Simulation summary

A Zn atom (bonded to 4 O; 2.45 Å from the defect) at an O vacancy holding one H (charge +1; as H on metal; the missing O was bonded to 1 In, 1 Ga and 2 Zn; nearest metals Ga at 1.9 Å, In at 2.2 Å, Zn at 2.3 Å, Zn at 2.5 Å and Zn at 3.6 Å) in a-InGaZnO₄ (cooling rate 270 K/ps) was studied in HSE06 on r2SCAN geometries (remark: such values missed their lab check; a learned potential made the glass; includes a lasting rearrangement of the glass; the sign means little, as η is near 1), where its electric quadrupole interaction constant C_Q(⁶⁷Zn) equals 21.6 MHz.